| compound | functional | remark | log10 of the forward rate constant in s⁻¹ (200 °C, per site at unit coverages) | log10 of the forward rate constant in s⁻¹ (300 °C, per site at unit coverages) | log10 of the forward rate constant in s⁻¹ (400 °C, per site at unit coverages) | log10 of the backward rate constant in s⁻¹ (300 °C, per site at unit coverages) |
|---|---|---|---|---|---|---|
| reaction Mo(C6H6)* + O* → Mo* + cyclo[CH(O)CHCHCHCHCH]* on Mo(321) | harmonic transition-state theory on r2SCAN+rVV10//rev-vdW-DF2 | the same calculation in rev-vdW-DF2 missed its lab check on barriers; the barrier may be far too high, as the path may not begin at the reactant's lowest pose; only an estimate, as no saddle converged | -16.9 | -11.5 | -7.8 | 5.2 |